Calculated properties

orthorhombic SnGeO₄ in Pnc2 | LDA | calculated band gap 1.3 eV